Compound	Space group	Functional	Result
Fr2UTe4	I4/mmm	r2SCAN+rVV10	band centre from the Fermi level (filled shells, Te 5p) -1.70 eV
La$_{5}$Pt$_{2}$Ag	I4/mcm	r²SCAN	bulk modulus 45 GPa
LiCr(PO$_{4}$)(OH)	P$\bar{1}$	HSE06	calculated least direct gap 4.83 eV
Rb$_{2}$MgNiF$_{6}$	P4/mmm	r2SCAN+U	energy of formation -3.10 eV per atom
Er$_{6}$Zn$_{23}$	Fm$\bar{3}$m	r²SCAN	plasma frequency 3.39 eV; rms Fermi velocity 4.97 ×10⁵ m/s; resistivity times mean free path 22.9 ×10⁻¹⁶ Ω m²
NbNiB	C2/m	r²SCAN	interband ε2 (3 eV) 19; interband ε2 (5 eV) 12
KAgSbSe3	P21/m	r2SCAN+rVV10	electrons per atom (filled shells, Sb 5p) 2.4; electrons per atom (filled shells, Se 4p) 4.7; band centre from the Fermi level (filled shells, Se 4p) -2.42 eV
Nd3S2Br5	Pnma	r2SCAN+rVV10	hole mass (along b) 1.0 m_e; hole mass (along a) 6.2 m_e; hole mass (along c) 6.6 m_e